DFT results

According to GGA-PBE, a sheet of In4Te3S (remark: doubtful) has a valence band maximum below the vacuum level of 5.49 eV.